SrHg2Tl (space group Fm-3m)
functional: DFT (PBEsol)
D_calc: 10.87 g/cc
density of states at the Fermi level: 0.48 per eV per atom

Li2Mg2In (space group R3m), spin-restricted
functional: r2SCAN meta-GGA
D_calc: 3.00 g/cc
density of states at the Fermi level: 0.249 per eV per atom

YMgPdSn (space group F-43m)
functional: r2SCAN meta-GGA
D_calc: 6.55 g/cc
cohesive energy (E_coh): 3.93 eV per atom
density of states at the Fermi level: 0.345 per eV per atom

HfSbI (space group Pmmn)
functional: r²SCAN+D4
D_calc: 7.21 g/cc
energy above the convex hull of competing phases: 116 meV per atom
density of states at the Fermi level: 0.13 per eV per atom

CoAlV2O8 (space group C2/m), spin-restricted
functional: r2SCAN meta-GGA
D_calc: 4.66 g/cc
cohesive energy (E_coh): 5.73 eV per atom

Na4AlGe (space group P4/nmm)
functional: r2SCAN meta-GGA
D_calc: 1.80 g/cc
energy above the convex hull of competing phases: 24 meV per atom
density of states at the Fermi level: 0.30 per eV per atom

Cs2PdClF3 (space group Amm2)
functional: r²SCAN+rVV10
D_calc: 4.41 g/cc
energy above the convex hull of competing phases: -4 meV per atom
cohesive energy (E_coh): 3.66 eV per atom

La3Cu2 (space group P4/mbm)
functional: r2SCAN meta-GGA
D_calc: 6.72 g/cc
cohesive energy (E_coh): 3.99 eV per atom
density of states at the Fermi level: 1.063 per eV per atom

Sc2TcCu (space group Fm-3m)
functional: r2SCAN meta-GGA
D_calc: 6.24 g/cc
energy above the convex hull of competing phases: 26 meV per atom
cohesive energy (E_coh): 4.79 eV per atom
density of states at the Fermi level: 0.48 per eV per atom

CaPbTi2O6 (space group R3)
functional: r²SCAN+rVV10
D_calc: 6.18 g/cc
energy above the convex hull of competing phases: 28 meV per atom
cohesive energy (E_coh): 6.25 eV per atom

LaIn2I5 (space group Amm2)
functional: r²SCAN+rVV10
D_calc: 5.27 g/cc
energy above the convex hull of competing phases: 39 meV per atom
cohesive energy (E_coh): 3.21 eV per atom

NaBaIrH6 (space group F-43m)
functional: r2SCAN meta-GGA
D_calc: 5.04 g/cc
energy above the convex hull of competing phases: -28 meV per atom
cohesive energy (E_coh): 3.32 eV per atom

CsPbAsO4 (space group C2)
functional: r2SCAN meta-GGA
D_calc: 4.66 g/cc
energy above the convex hull of competing phases: 93 meV per atom
cohesive energy (E_coh): 4.09 eV per atom

Na2BeTe2 (space group Ibam)
functional: r²SCAN+rVV10
D_calc: 3.96 g/cc
energy above the convex hull of competing phases: 14 meV per atom
cohesive energy (E_coh): 3.06 eV per atom

Rb2Ba2PI3 (space group R-3m)
functional: r²SCAN+rVV10
D_calc: 4.10 g/cc
energy above the convex hull of competing phases: 12 meV per atom
cohesive energy (E_coh): 3.45 eV per atom

LuI2Br (space group C2)
functional: r²SCAN+rVV10
D_calc: 5.47 g/cc
energy above the convex hull of competing phases: 8 meV per atom
cohesive energy (E_coh): 3.95 eV per atom

KAsS2 (space group Cc)
functional: r²SCAN+rVV10
D_calc: 2.41 g/cc
cohesive energy (E_coh): 3.28 eV per atom

Bi2GeTe4 (space group R3m)
functional: r²SCAN+rVV10
D_calc: 7.18 g/cc
cohesive energy (E_coh): 2.92 eV per atom
experiment: Bi2GeTe4 (trigonal, R-3m): density 7.512 g/cm³ (calculated from X-ray cell)

RaBaSb (space group I4/mmm)
functional: r²SCAN+rVV10
D_calc: 6.01 g/cc
energy above the convex hull of competing phases: 31 meV per atom
cohesive energy (E_coh): 3.27 eV per atom
density of states at the Fermi level: 0.42 per eV per atom

Pa2Zn (space group I4/mcm)
functional: DFT (PBE)
D_calc: 12.83 g/cc
energy above the convex hull of competing phases: 79 meV per atom
cohesive energy (E_coh): 4.97 eV per atom
density of states at the Fermi level: 2.12 per eV per atom

LiV2O6H (space group P2/c)
functional: r²SCAN+rVV10
D_calc: 3.42 g/cc
energy above the convex hull of competing phases: 61 meV per atom
cohesive energy (E_coh): 5.35 eV per atom

NaSrNiGe (space group Cmcm)
functional: r2SCAN meta-GGA
D_calc: 3.45 g/cc
energy above the convex hull of competing phases: 58 meV per atom
cohesive energy (E_coh): 3.21 eV per atom
density of states at the Fermi level: 0.51 per eV per atom

BaAcTe2F3 (space group P4mm)
functional: r²SCAN+rVV10
D_calc: 6.51 g/cc
energy above the convex hull of competing phases: 222 meV per atom
cohesive energy (E_coh): 5.00 eV per atom
density of states at the Fermi level: 0.13 per eV per atom

MoGeSi (space group I4/mmm)
functional: r2SCAN meta-GGA
D_calc: 7.20 g/cc
energy above the convex hull of competing phases: 233 meV per atom
density of states at the Fermi level: 0.27 per eV per atom

defect chalcopyrite HgGa2Se4 (space group I-4)
functional: r²SCAN+rVV10
D_calc: 6.10 g/cc
energy above the convex hull of competing phases: -28 meV per atom
cohesive energy (E_coh): 3.11 eV per atom
experiment: density 6.18 g/cm³ (defect chalcopyrite)

HgI3 (space group Pmmn)
functional: r²SCAN+D4
D_calc: 5.60 g/cc
energy above the convex hull of competing phases: 49 meV per atom
density of states at the Fermi level: 0.11 per eV per atom

NaNbTeS (space group P21/m)
functional: r2SCAN meta-GGA
D_calc: 5.21 g/cc
cohesive energy (E_coh): 4.27 eV per atom
density of states at the Fermi level: 0.217 per eV per atom

Pt4SbTe3 (space group Pm)
functional: r²SCAN+rVV10
D_calc: 11.75 g/cc
energy above the convex hull of competing phases: 36 meV per atom
cohesive energy (E_coh): 4.70 eV per atom
density of states at the Fermi level: 0.45 per eV per atom

MnTe (space group P6_3/mmc)
functional: r²SCAN+rVV10
D_calc: 6.27 g/cc
cohesive energy (E_coh): 3.52 eV per atom
experiment: MnTe (hexagonal, P63/mmc): density 6 g/cm³ (298 K)

KSbTe2 (space group R-3m)
functional: r²SCAN+rVV10
D_calc: 4.91 g/cc
energy above the convex hull of competing phases: -15 meV per atom
cohesive energy (E_coh): 2.78 eV per atom

Cs2SrP2O7 (space group C2/c)
functional: r2SCAN meta-GGA
D_calc: 4.20 g/cc
energy above the convex hull of competing phases: -24 meV per atom
cohesive energy (E_coh): 5.21 eV per atom

NaHg (space group Fd-3m)
functional: r2SCAN meta-GGA
D_calc: 7.83 g/cc
energy above the convex hull of competing phases: 24 meV per atom
cohesive energy (E_coh): 1.01 eV per atom
density of states at the Fermi level: 0.37 per eV per atom